Simulation summary

crystal	symmetry	theory	remark	result	experimental value
SrHg3Ti4O12	Im-3	G0W0 with the Wannier-Mott model (from r2SCAN)	with the binding by the Wannier-Mott model	theoretical optical energy gap from BSE on top of G0W0 3.10 eV; lowest zero-momentum exciton energy E_X (G0W0/BSE) 3.10 eV	-
Rb2WO3(TeO3)	P213	G0W0 with the Bethe-Salpeter equation (from r2SCAN)	-	theoretical optical energy gap from BSE on top of G0W0 4.03 eV; lowest zero-momentum exciton energy E_X (G0W0/BSE) 4.13 eV; theoretical binding energy of the exciton associated with the optical gap 1.72 eV	-
KAcS2	R-3m	G0W0 with the Bethe-Salpeter equation (from r2SCAN)	estimated for the indirect exciton, with the direct one at 4.15 eV	theoretical optical energy gap from BSE on top of G0W0 4.02 eV	-
zinc-blende beryllium selenide	-	G0W0 with the Wannier-Mott model (from r2SCAN)	estimated for the indirect exciton, with the direct one at 5.99 eV, and with the binding by the Wannier-Mott model	theoretical optical energy gap from BSE on top of G0W0 4.21 eV	band gap = 4.2 eV
Si3O6I	R-3m	G0W0 with the Bethe-Salpeter equation (from r2SCAN)	-	theoretical optical energy gap from BSE on top of G0W0 2.13 eV; lowest zero-momentum exciton energy E_X (G0W0/BSE) 2.13 eV; S_1 exciton binding energy on the G₀W₀ band structure 2.87 eV	-
ZnTc2O8	P-3	G0W0 with the Bethe-Salpeter equation (from r2SCAN)	-	theoretical optical energy gap from BSE on top of G0W0 3.13 eV; lowest zero-momentum exciton energy E_X (G0W0/BSE) 3.22 eV; S_1 exciton binding energy on the G₀W₀ band structure 2.29 eV	-
CaTi2SnO6	Pmc21	G0W0 with the Bethe-Salpeter equation (from r2SCAN)	estimated for the indirect exciton, with the direct one at 2.95 eV	theoretical optical energy gap from BSE on top of G0W0 2.80 eV	-
Tl2Ta3NbO11	C2221	G0W0 with the Bethe-Salpeter equation (from r2SCAN)	-	theoretical optical energy gap from BSE on top of G0W0 2.72 eV; lowest zero-momentum exciton energy E_X (G0W0/BSE) 2.76 eV; theoretical binding energy of the exciton associated with the optical gap 0.35 eV	-
GeSiB5	Cm	G0W0 with the Wannier-Mott model (from r2SCAN)	estimated for the indirect exciton, with the direct one at 2.68 eV, and with the binding by the Wannier-Mott model	theoretical optical energy gap from BSE on top of G0W0 2.08 eV	-